formula & space group & case & method & remark & electron affinity χ [eV] \\
\hline
Cs$_{2}$AuCuSe$_{2}$ & C2/m, no. 12 & (010)-oriented surface, 8.1 Å film & DFT (PBEsol) & - & 2.68 \\
Tl$_{2}$ZnF$_{4}$ & I4/mmm, no. 139 & (001)-oriented surface, 6.9 Å film & DFT (PBEsol) & - & 2.16 \\
Sn$_{2}$PtS$_{6}$ & C2/m, no. 12 & two-dimensional crystal, 1 layer & rVV10 & - & 5.08 \\
Hf$_{2}$TiSe$_{6}$ & P-31m, no. 162 & two-dimensional crystal, 2 layers & HSE06+D3 & - & 5.07 \\
InGa$_{4}$As$_{4}$Sb & Imm2, no. 44 & (100)-oriented surface, 8.3 Å film & mTASK & - & 3.34 \\
RbC & Pnma & (010) surface, 11.7 Å film & hybrid DFT (HSE06) & - & 0.72 \\
GeTe2 & C2/c & (001) surface, 17.2 Å film & HSE12s & doubtful: this k-mesh is coarse for a metal & 4.81 \\
GdCuS$_{2}$ & P2$_{1}$/c, no. 14 & (110)-oriented surface, 9.3 Å film & DFT (PBEsol) & - & 3.59 \\
Sb$_{2}$Te$_{5}$ & - & neutral Sb on the Te site (4-fold site) in a sheet, 35-atom cell & SOGGA & - & 4.90 \\
TiSn4Se10 & C2/m & sheet, 2 layers & r2SCAN+D3(BJ) & - & 5.70 \\
Pb$_{2}$SSe & I4$_{1}$/amd, no. 141 & (110)-oriented surface, 4.2 Å film & LAK & - & 2.97 \\
LaHI2 & - & neutral La vacancy in a sheet, 64-atom cell & DFT (PBEsol) & - & 5.81 \\
InGeTe & R-3m, no. 166 & two-dimensional crystal, 2 layers & HSE12 & - & 4.70 \\
CdHgS2 & Pna21 & (100) surface, 3.6 Å film & DFT (LDA) & - & 4.32 \\
Cs$_{2}$PoAt$_{6}$ & Fm-3m, no. 225 & (111)-oriented surface, 6.9 Å film & hybrid DFT (HSE06) & - & 3.90 \\
ScSb$_{5}$Se$_{6}$Te$_{3}$ & - & two-dimensional crystal & SCAN+rVV10 & doubtful & 3.97 \\
KHg$_{2}$AlS$_{4}$ & I222, no. 23 & (100)-oriented surface, 12.8 Å film & hybrid DFT (HSE06) & - & 3.63 \\
SrGeTeO$_{6}$ & P312, no. 149 & (11-20)-oriented surface, 10.2 Å film & HSE12s & - & 4.29 \\
Rb$_{2}$CaZn$_{2}$Se$_{4}$ & C2/m, no. 12 & (010)-oriented surface, 4.1 Å film & hybrid DFT (HSE06) & - & 1.89 \\
dicopper tin trisulfide & Cmc2$_{1}$, no. 36 & (100)-oriented surface, 17.0 Å film & MS1 & - & 4.59 \\
ZrS$_{2}$Br$_{2}$ & C2/m, no. 12 & two-dimensional crystal, 2 layers & rVV10 & - & 4.75 \\
Ag2WSe4 & I-42m & sheet, 2 layers & r2SCAN+rVV10 & - & 4.14 \\
ilmenite-type ZnTiO3 & R-3 & (10-11) surface, 12.5 Å film & HISS & - & 2.95 \\
Ga3NP2 & Imm2 & (010) surface, 16.4 Å film & HSEsol & - & 4.64 \\
Rb$_{2}$ZrCl$_{2}$I$_{4}$ & C2/m, no. 12 & (001)-oriented surface, 6.4 Å film & MS0 & - & 3.71 \\
SrCaI$_{4}$ & P2/m, no. 10 & two-dimensional crystal, 2 layers & r2SCAN+D3(BJ) & - & 2.73 \\
LuYO$_{4}$ & Cm, no. 8 & (010)-oriented surface, 5.4 Å film & r2SCAN+D3(BJ)-ATM & - & 1.28 \\
HfSn$_{2}$GeO$_{8}$ & Immm, no. 71 & (001)-oriented surface, 10.0 Å film & LAK & - & 5.63 \\
BaIrPdO$_{6}$ & P312, no. 149 & (11-20)-oriented surface, 5.2 Å film & hybrid DFT (HSE06) & doubtful & 5.51 \\
AcZnAsO & P4/nmm, no. 129 & (101)-oriented surface, 3.8 Å film & hybrid DFT (HSE06) & - & 1.92 \\
magnesium boron nitride & P4/mmm, no. 123 & (110)-oriented surface, 6.5 Å film & mTASK & - & 0.85 \\
Pb$_{2}$SnS$_{3}$ & - & (100)-oriented film, about 8 Å thick ({110} on the underlying cubic axes), with Cd for the outermost Pb & vdW-DF3-opt1 & - & 4.39 \\